| formula | space group | method | remark | K/μ | longitudinal sound velocity [km/s] | S-wave velocity V_S [km/s] | Debye velocity [km/s] | θ_D [K] | minimal lattice thermal conductivity (k_min) [W m-1 K-1] |
|---|---|---|---|---|---|---|---|---|---|
| rhombohedral Al8ZnNi6 | R-3 | r2SCAN | metallic, and in good metals electrons carry most of the heat | 1.56 | 7.17 | 4.21 | 4.67 | 584 | 1.5 |